First-principles data

- Bi2Mg7NiO11 (space group Aem2): r2SCAN+U mean atomic volume 11.1 Å3/atom